Computed values

formula, symmetry, system, theory, remark, result
tetragonal Pt₂CuAl, P4/mmm, -, AM05, -, volume per atom 14 Å³/atom
CdSiP₂ chalcopyrite, -, -, PBEsol, without LO-TO splitting, highest optical phonon frequency at Γ 476 cm-1
monoclinic MgMn₃SeSTe₂, Pm, -, PBEsol+DMFT, not the ground state, largest persistent d-electron local moment in the paramagnet 4.818 μB; largest instantaneous d-shell moment m_inst 4.837 μB
rhombohedral MgZn₄SSe₄, R3m, -, r2SCAN, -, effective mass of electrons 0.16 m_e
rhombohedral AuAgF₆, R3̄, -, r2SCAN+rVV10, doubtful: it includes the strain energy of another functional's geometry, E_f -1.1 eV/atom
trigonal GeBi₄Te₇, P3̄m1, "under biaxial strain of -3% in the (0001) plane, other dimensions fixed", r2SCAN+rVV10, -, ⟨d_NN⟩ 3.018 angstrom; shortest Te nearest-neighbour distance 2.947 angstrom; maximum distance from Te to its first-shell neighbors 3.223 angstrom
tetragonal Ti₂NiSi, P4/mmm, -, HISS, -, computed VBM–CBM gap 0.0 eV
monoclinic Ca₂Zn₃Se₃TeS, Cm, -, PBEsol, -, volume per atom 25 Å³/atom
rhombohedral Al₇P₃As₄, R3m, with the lattice vectors of Ga₇P₃As₄, HSE06, -, computed E_g^dir 2.902 eV
trigonal ZnIn₂GeO₆, P3̄m1, with the lattice vectors of ZnGa₂GeO₆, HSE06+D3(BJ), -, computed VBM–CBM gap 1.3 eV
trigonal CrZrAs₂, P3̄m1, -, r2SCAN, -, DOS within ~0.4 eV of E_F 0.430 states/eV per atom; maximum zone-centre phonon frequency ω_max of the modelled cell 264.2 cm-1; largest atomic spin magnetic moment 3.142 μB
HfAu2, I4/mmm, on the lattice of TiAu2, WC, -, DOS within ~0.2 eV of E_F 0.435 states/eV per atom; average Fermi velocity 3.063 10⁵ m/s
hexagonal V₄GaSnC₂, P6̄m2, -, PBEsol, -, volume per atom 12 Å³/atom
tetragonal Zn₂Sc₂Zr, I4/mmm, -, r2SCAN+SOC, -, DOS within ~0.2 eV of E_F 0.802 states/eV per atom
MgZr2Rh3, P4/mmm, -, r2SCAN, -, ρ_0 × λ (∥ c) 34.36 10⁻¹⁶ Ω m²
tetragonal Lu₂RhNi, P4/mmm, -, HSE06, -, computed VBM–CBM gap 0.0 eV